DFT results

Compound; Space group; Functional; Result
ZrIrSn; P-62c; r2SCAN; "modulus of rigidity 77.3 GPa; Young's modulus 201 GPa; Poisson ratio (ν) 0.30; volumetric mass density 11.6 g/cm3; bulk modulus under hydrostatic loading 167 GPa; universal anisotropic index 0.10"
TaNb4In; C2/m; r2SCAN; "interband ε2 at 3 eV 17; interband ε2 at 5 eV 14"
Al₃Pd₂La₅; Cmcm, #63; r2SCAN; ρλ figure of merit along the worst transport axis 42.0 ×10⁻¹⁶ Ω m²
PbAl2Si2O8; C2/c; r2SCAN; "minimum Si–O interatomic distance 1.60 Å; minimum Al–O interatomic distance 1.72 Å; minimum Pb–O interatomic distance 2.48 Å"
Au₂NiMo; P4mm, #99; r2SCAN; "average Bader charge of Mo 0.66 e; average Bader charge of Ni -0.11 e; average Bader charge of Au -0.28 e"
Bi₃Sr; Immm, #71; r²SCAN+rVV10; "lightness in the CIE L*a*b* color space 85; redness (a*) 0.00; b* coordinate in CIELAB colour space 5; CIE 1976 a,b chroma 5"
CeTl₂Br₂Cl₄; C2/m, #12; r²SCAN+rVV10; "calculated minimum direct band gap 1.43 eV; calculated band-gap energy (incl. SOC) 1.34 eV"
Yb₂LiCl₅; C2/c, #15; r2SCAN; "energy above the convex hull 6 meV atom⁻¹; cohesive energy of the solid 3.99 eV/atom; volumetric mass density 5.05 g/cm3; SOC-corrected formation energy -2.444 eV/atom"
ULaO₂Cl₂; P4mm, #99; HSE06; calculated E_gap 2.04 eV
PdRhSr₂H₆; I4/mmm, #139; r2SCAN; mean atomic volume 11.1 Å³ per atom
CoFe₃; P1̄, #2; r2SCAN; "modulus of rigidity 102 GPa; Young's modulus 261 GPa; Poisson ratio (ν) 0.28; volumetric mass density 8.20 g/cm3; bulk modulus under hydrostatic loading 197 GPa; universal anisotropic index 0.46"
TiTaMoRu; F-43m; r2SCAN; "reflectance dip wavelength 470 nm; reflectance R(λ_dip) 55 %"
BaIn6Ga2; P4/mmm; r2SCAN; mean atomic volume 26.3 Å³ per atom
Cu₂SrP₄; Fddd, #70; r2SCAN; "interband ε2 at 0.5 eV 5.9; interband ε2 at 0.75 eV 6.4; interband ε2 at 1 eV 5.9; interband ε2 at 1.25 eV 5.9; interband ε2 at 1.5 eV 6.2; interband ε2 at 2 eV 8.0"
KLiScBr5; C2/c; r²SCAN+rVV10; mean atomic volume 30.4 Å³ per atom
NbTaO₅; Cc, #9; r²SCAN shifted to the HSE06 gap; "nc(589 nm) 2.14; refractive index for 589 nm light polarised parallel to the b-axis 2.24; n(589 nm) for E ⊥ bc 2.35"